DFT results

| compound | functional | remark | thermochemical threshold E$_{th}$(0 K) [eV] |
|---|---|---|---|
| reaction CHFBrI(g) + e⁻ → CFBrI⁺(g) + H(g) + 2e⁻ | CCSD(T)//ωB97X-D3(BJ) | - | 11.87 |
| gas-phase dissociative ionization e⁻ + SiMeI3 → SiMeI2⁺ + I + 2 e⁻ | r²SCAN-D4//ωB97X-D3(BJ) | not checked against measurements | 9.96 |